bare hexagonal La2O3(0001), surface O atom (bonded to 6 La; 2.1 Å below the surface's top heavy atom; one of 9 alike) by HSE06 ΔSCF on r2SCAN+rVV10 geometries (remark: its lab check passed, but had no case like this; a little less sure, as it converged slowly) -> O 1s photoelectron peak position on a vacuum-referenced binding-energy scale calibrated with one experimental line 532.84 eV
(101) surface of α-cristobalite SiO2 with a single-silanol density of 4.9 nm⁻², surface O atom (bonded to Si, and to B of the adsorbate; 0.3 Å below the adsorbate-free surface's top heavy atom) beside the adsorbed product of the step O-H* + BCl3 → O-BCl2* + HCl, at a coverage of 0.61/nm² by PBEsol ΔSCF on r2SCAN+rVV10 geometries (remark: its lab check passed, but had no case like this; the product may have lower forms) -> O 1s binding energy (referenced to the vacuum level of the adsorbate-free surface, calibrated to one measured line) 538.64 eV, O 1s relative binding energy (substrate line set to zero) 0.70 eV